r2SCAN-D4//ωB97X-D3(BJ) gives gaseous Ge(GeH3)Cl3 (name: trichloro(germyl)germane) (remark: not checked against measurements) an adiabatic ionization energy (AIE) of 9.62 eV, an electron affinity at the fixed neutral geometry of 0.42 eV, an adiabatic electron affinity of 1.61 eV and a VDE (anion) of 3.26 eV.
transition-state theory on ωB97M-V//r2SCAN+rVV10 predicts that the reaction C5H13O3Si* + H* → C5H14O3Si at a full inhibitor layer of trimethoxy(propyl)silane (bound by Si(nPr)(OMe)3 + H* → SiC5H13O2* + CH4O; 2.0 per nm²) on amorphous TiO$_2$ with 4.1 OH per 100 Å² of surface (surface cell area 1.46 nm²) (remark: r2SCAN+rVV10 missed its lab check on layers' densities and losses; one patch of a glass that a learned potential made; with estimated vibrations) has an Arrhenius activation energy in the forward direction at 250 °C of 0.85 eV, a log10(k$_f$/s⁻¹) at 250 °C of 5.0, a decadic logarithm of the reverse reaction rate constant, k in s⁻¹, at 250 °C of 12.8, an E$_A$ (Arrhenius) for volatile product desorption at 250 °C of 1.99 eV and a 250 °C desorption rate constant of the gaseous product, as log10(k/s⁻¹) of 1.0.